Q: What does r2SCAN give for AuAg₇ [Fm3̄m]?
A: The calculated band gap with SOC is 0.00 eV.

Task: estimate the r2SCAN result for Hf2Ni6Ga [P-3m1].
Answer: calculated band gap with SOC 0.00 eV

Task: estimate the r2SCAN result for Pt₃Ca₄Ge [Pmm2].
Answer: calculated band gap with SOC 0.00 eV

Q: What does r2SCAN give for Pt₅Fe₂Ge [Pbam]?
A: The calculated band gap with SOC is 0.00 eV.

Task: estimate the r2SCAN result for SrAu3 [Pmmm].
Answer: calculated band gap with SOC 0.00 eV

Q: What does HSE06 give for Pd2PtGe [Fmmm]?
A: The calculated band gap with SOC is 0.00 eV.

Q: What does r2SCAN give for AuPdMg [Cm]?
A: The calculated band gap with SOC is 0.00 eV.

Q: What does r2SCAN+rVV10 give for VNb₃Te₈ [P6̄m2]?
A: The calculated band gap with SOC is 0.00 eV.

Q: What does r2SCAN+U+rVV10 give for Ag2MnAuCl6 [P1]?
A: The calculated band gap with SOC is 0.00 eV.

Q: What does HSE06 give for SnGe₂Te₄ [C2/m]?
A: The calculated band gap with SOC is 0.00 eV.

Task: estimate the r2SCAN result for GaPtMgCa [Amm2].
Answer: calculated band gap with SOC 0.00 eV

Q: What does r2SCAN give for Ir₂MgGe [Cmcm]?
A: The calculated band gap with SOC is 0.00 eV.